Simulation summary

crystal, symmetry, system, method, remark, ΔEf [eV atom⁻¹]
NiPtGe4, P2_12_12, 2 + 2 superlattice, r2SCAN+rVV10, -, -0.21
Y3GaN, Pm-3m, -, HSE06, doubtful: it includes the strain energy of another functional's geometry, -1.12